DFT results

optB88-vdW gives a neutral B-on-Ga antisite in YRu2Ga2B (P4/mmm) (24-atom cell, from the pure elements) (remark: doubtful: it includes the strain energy of another functional's geometry) a formation energy of 0.86 eV. r2SCAN gives the (110) surface of InSn2Se4 (I-42d) (10.4 Å slab) a surface energy of 0.37 J/m2.